At the PBE0-D3(BJ) on r²SCAN+rVV10 geometries level, the reaction Si-C + HCl → Si-Cl + H-C of one molecule with one Si-C bond in organosilicate glass (SiCOH) with CH2 as a quarter of its bridges (modelled as Si32C16O48H32) (at one 1.87 Å bond picked for a low transition state, with the attacked Si bonded to 2 O and 2 C, and the leaving C to 2 H and 2 Si at angles of 108°, 108° and 120° to the bond) (remark: not checked against measurements; the glass is a bond-switching model) shows an energy of the molecule beside the bond before it reacts (relative to the free gas and the empty glass) of -0.31 eV.

According to rev-vdW-DF2 on r²SCAN+rVV10 geometries, the reaction Si-H + HF → Si-F + H2 of one molecule with one Si-H bond in hydrogenated amorphous silicon carbide (a-SiC:H, 42 at.% H, Si40C44H60 cell) (single site chosen for low TS energy, bond length: 1.49 Å, attacked Si coordination: H 1.49 Å, C 1.85 Å, C 1.93 Å, C 1.97 Å, leaving H coordination: 1 Si) (remark: not checked against measurements; the glass is a bond-switching model) has an energy of the molecule beside the bond before it reacts (relative to the free gas and the empty glass) of -0.27 eV.

At the PBE0-D3(BJ) on r²SCAN+rVV10 geometries level, the reaction Si-C + H2 → Si-H + H-C of one molecule with one Si-C bond in Si28B24N54C8H10 model of amorphous SiBCN with 8 at.% hydrogen (one 1.82 Å Si-C bond singled out for a low TS, attacked Si center bearing 3 N and 1 C, outgoing C attached to 1 B and 2 Si with its other bonds 106° and 133° from the one that breaks) (remark: not checked against measurements; the glass is a bond-switching model; other bonds change too; this glass's gap and easiest reactions may be those of defects; counted from a lower form of the glass) shows an energy of the molecule beside the bond before it reacts (relative to the free gas and the empty glass) of -0.21 eV.

According to r²SCAN+rVV10, the reaction Si-C + HF → Si-F + H-C of one molecule with one Si-C bond in amorphous Si42C10O64 cell representing H-free SiOC with 9 at.% C (at a representative 1.89 Å Si–C bond, with the attacked Si coordinated by 2 O and 2 C, and the leaving C by 4 Si at 84°, 103° and 112° to that bond) (remark: not checked against measurements; the glass is a bond-switching model) has an energy of the molecule beside the bond before it reacts (relative to the free gas and the empty glass) of 0.07 eV.

At the r²SCAN on r²SCAN+rVV10 geometries level, the reaction Si-N + H2S → Si-SH + H-N of one molecule with one Si-N bond in hydrogenated a-SiCN containing 39 atom % H (Si36N22C28H54 supercell) (cleavage of one typical 1.75 Å bond between the attacked Si (bonded to 1 N, 3 C) and N (bonded to 3 Si, at 119° and 143° to the cleaved bond)) (remark: not checked against measurements; the glass is a bond-switching model) shows an energy of the molecule beside the bond before it reacts (relative to the free gas and the empty glass) of 0.11 eV.

According to r²SCAN on r²SCAN+rVV10 geometries, the reaction Zr-O + H2O → Zr-OH + H-O of one molecule with one Zr-O bond in a-ZrO2 (one site chosen for a low-lying TS, d(Zr–O) = 2.01 Å, ∠Zr–O–Zr = 150°, 7 O on the attacked Zr, 2 Zr on the leaving O) (remark: not checked against measurements; a learned potential made the glass; other bonds change too; the search is unsure in glasses with a metal) has an energy of the molecule beside the bond before it reacts (relative to the free gas and the empty glass) of -0.23 eV.

According to PBE0-D3(BJ) on r²SCAN+rVV10 geometries, the reaction Si-CH3 + NH3 → Si-NH2 + CH4 of one molecule with one Si-CH3 bond in organosilicate glass (SiCOH) with one methyl group to three Si (modelled as Si30C10O55H30) (at one 1.83 Å bond picked for a low transition state, with the attacked Si bonded to 3 O and 1 C, and the leaving C to 3 H and 1 Si at angles of 110°, 111° and 112° to the bond) (remark: not checked against measurements; the glass is a bond-switching model) has an energy of the molecule beside the bond before it reacts (relative to the free gas and the empty glass) of 0.09 eV.

According to r²SCAN on r²SCAN+rVV10 geometries, the reaction Ge-S + H2O → Ge-OH + H-S of one molecule with one Ge-S bond in a-GeS2 (for one representative 2.22 Å Ge–S bond, attacked Ge coordinated by 4 S, leaving S by 2 Ge, Ge–S–Ge angle 100°) (remark: not checked against measurements; a learned potential made the glass) has an energy of the molecule beside the bond before it reacts (relative to the free gas and the empty glass) of -0.12 eV.

At the r²SCAN+rVV10 level, the reaction Hf-N + NH3 → Hf-NH2 + H-N of one molecule with one Hf-N bond in a-Hf2Si2O5N2 (one bond chosen as representative, 2.38 Å long, coordination 4 O + 2 N at the attacked Hf and 2 Si + 2 Hf at the leaving N, angles to the bond at that N 94°, 96°, 141°) (remark: not checked against measurements; a learned potential made the glass; the search is unsure in glasses with a metal) shows an energy of the molecule beside the bond before it reacts (relative to the free gas and the empty glass) of -0.03 eV.

At the rev-vdW-DF2 on r²SCAN+rVV10 geometries level, the reaction Si-O + HBr → Si-Br + H-O of one molecule with one Si-O bond in amorphous carbon-doped silicon oxide (SiCOH) with a methyl/Si molar ratio of two thirds (represented by Si27C18O45H54) (for one representative 1.62 Å Si–O bond, attacked Si coordinated by 4 O, leaving O by 2 Si, Si–O–Si angle 139°) (remark: not checked against measurements; the glass is a bond-switching model) shows an energy of the molecule beside the bond before it reacts (relative to the free gas and the empty glass) of -0.37 eV.

At the r²SCAN+rVV10 level, the reaction Si-O + HF → Si-F + H-O of one molecule with one Si-O bond in a-MgSiO3 (one site chosen for a low-lying TS, bond length 1.59 Å, attacked Si neighbors: 4 O, leaving O neighbors: 1 Si + 2 Mg, angles to the bond: 90°, 135°) (remark: not checked against measurements; a learned potential made the glass; other bonds change too; the search is unsure in glasses with a metal; counted from a lower form of the glass) shows an energy of the molecule beside the bond before it reacts (relative to the free gas and the empty glass) of -1.11 eV.

According to PBE0-D3(BJ) on r²SCAN+rVV10 geometries, the reaction Si-N + HBr → Si-Br + H-N of one molecule with one Si-N bond in a-Si2N2O (attack at Si bearing 2 O and 2 N, one 1.75 Å bond chosen as representative, leaving N attached to 3 Si with its other bonds 131° and 132° from it) (remark: not checked against measurements; a learned potential made the glass) has an energy of the molecule beside the bond before it reacts (relative to the free gas and the empty glass) of 1.25 eV.

According to r²SCAN on r²SCAN+rVV10 geometries, the reaction B-O + H2 → B-H + H-O of one molecule with one B-O bond in BPSG oxide with atomic ratios B/Si = 3/14 and P/Si = 2/14 (simulation cell Si28B6P4O75) (at one 1.35 Å bond between the attacked B (bonded to 3 O) and the leaving O (bonded to 1 B and 1 Si, bond angle 134°), selected for its low transition state) (remark: not checked against measurements; the glass is a bond-switching model) has an energy of the molecule beside the bond before it reacts (relative to the free gas and the empty glass) of 0.24 eV.

According to rev-vdW-DF2 on r²SCAN+rVV10 geometries, the reaction Si-O + H2 → Si-H + H-O of one molecule with one Si-O bond in a-HfSiO4 (for one representative 1.61 Å Si–O bond, attacked Si coordinated by 4 O, leaving O by 2 Si, Si–O–Si angle 136°) (remark: not checked against measurements; a learned potential made the glass; the search is unsure in glasses with a metal) has an energy of the molecule beside the bond before it reacts (relative to the free gas and the empty glass) of -0.01 eV.

At the PBE0-D3(BJ) on r²SCAN+rVV10 geometries level, the reaction Si-O + H2O → Si-OH + H-O of one molecule with one Si-O bond in densified non-crystalline SiO2 (one site chosen for a low-lying TS, d(Si–O) = 1.65 Å, ∠Si–O–Si = 123°, 4 O on the attacked Si, 2 Si on the leaving O) (remark: not checked against measurements; the glass is a bond-switching model) shows an energy of the molecule beside the bond before it reacts (relative to the free gas and the empty glass) of -0.44 eV.

At the rev-vdW-DF2 on r²SCAN+rVV10 geometries level, the reaction Si-O + H2O → Si-OH + H-O of one molecule with one Si-O bond in a-SiO2 (1 OH per 6 Si, Si36O75H6 supercell) (one site chosen for a low-lying TS, d(Si–O) = 1.64 Å, ∠Si–O–Si = 120°, 4 O on the attacked Si, 2 Si on the leaving O) (remark: not checked against measurements; the glass is a bond-switching model) shows an energy of the molecule beside the bond before it reacts (relative to the free gas and the empty glass) of -0.51 eV.

According to r²SCAN+rVV10, the reaction Si-N + H2S → Si-SH + H-N of one molecule with one Si-N bond in amorphous Si3N4 (at one 1.65 Å bond picked as typical, with the attacked Si bonded to 4 N, and the leaving N to 2 Si at an angle of 129° to the bond) (remark: not checked against measurements; a learned potential made the glass) has an energy of the molecule beside the bond before it reacts (relative to the free gas and the empty glass) of 4.01 eV.

At the r²SCAN on r²SCAN+rVV10 geometries level, the reaction Si-O + HF → Si-F + H-O of one molecule with one Si-O bond in phosphosilicate glass (PSG) with P:Si = 1:8 (Si32P4O74 model) (for one representative 1.6 Å Si–O bond, attacked Si coordinated by 4 O, leaving O by 2 Si, Si–O–Si angle 156°) (remark: not checked against measurements; the glass is a bond-switching model) shows an energy of the molecule beside the bond before it reacts (relative to the free gas and the empty glass) of -0.38 eV.

At the r²SCAN on r²SCAN+rVV10 geometries level, the reaction Si-CH3 + H2 → Si-H + CH4 of one molecule with one Si-CH3 bond in amorphous carbon-doped silicon oxide (SiCOH) with a methyl/Si molar ratio of unity (represented by Si22C22O33H66) (single site chosen for a low-energy transition state: bond length 1.85 Å, Si under attack with 2 O and 2 C neighbors, departing C with 3 H and 1 Si neighbors and angles to the bond of 111°, 111° and 113°) (remark: not checked against measurements; the glass is a bond-switching model) shows an energy of the molecule beside the bond before it reacts (relative to the free gas and the empty glass) of 0.00 eV.

According to rev-vdW-DF2 on r²SCAN+rVV10 geometries, the reaction Si-N + H2O → Si-OH + H-N of one molecule with one Si-N bond in hydrogenated a-SiCN containing 21 atom % H (Si46N32C26H28 supercell) (one site chosen for a low TS energy: bond length 1.84 Å, Si under attack bound to 1 N and 3 C, departing N bound to 3 Si at 84° and 132° from the bond) (remark: not checked against measurements; the glass is a bond-switching model; this glass's gap and easiest reactions may be those of defects) has an energy of the molecule beside the bond before it reacts (relative to the free gas and the empty glass) of -0.38 eV.

At the r²SCAN on r²SCAN+rVV10 geometries level, the reaction Si-H + NH3 → Si-NH2 + H2 of one molecule with one Si-H bond in hydrogenated amorphous silicon nitride (SiN:H) with 20% H (modelled as Si44N62H26) (at one 1.46 Å bond picked as typical, with the attacked Si bonded to 1 H and 3 N, and the leaving H to 1 Si) (remark: not checked against measurements; the glass is a bond-switching model) shows an energy of the molecule beside the bond before it reacts (relative to the free gas and the empty glass) of -0.52 eV.

At the rev-vdW-DF2 on r²SCAN+rVV10 geometries level, the reaction Si-O + H2O → Si-OH + H-O of one molecule with one Si-O bond in amorphous Si44O66 (SiOₓ, x = 1.5) (cleavage of one 1.64 Å bond selected for a low-lying TS, attacked Si coordinated to 3 O and 1 Si, departing O to 2 Si, bond angle 141° at that O) (remark: not checked against measurements; the glass is a bond-switching model) shows an energy of the molecule beside the bond before it reacts (relative to the free gas and the empty glass) of -0.36 eV.

According to r²SCAN+rVV10, the reaction Si-O + HF → Si-F + H-O of one molecule with one Si-O bond in amorphous Si4O5N2 (at one 1.59 Å bond picked as typical, with the attacked Si bonded to 4 O, and the leaving O to 2 Si at an angle of 128° to the bond) (remark: not checked against measurements; a learned potential made the glass) has an energy of the molecule beside the bond before it reacts (relative to the free gas and the empty glass) of -0.43 eV.

At the r²SCAN+rVV10 level, the reaction B-O + NH3 → B-NH2 + H-O of one molecule with one B-O bond in borosilicate glass with four B to 15 Si (modelled as Si30B8O72) (at one 1.36 Å bond picked as typical, with the attacked B bonded to 3 O, and the leaving O to 1 B and 1 Si at an angle of 143° to the bond) (remark: not checked against measurements; the glass is a bond-switching model) shows an energy of the molecule beside the bond before it reacts (relative to the free gas and the empty glass) of -0.85 eV.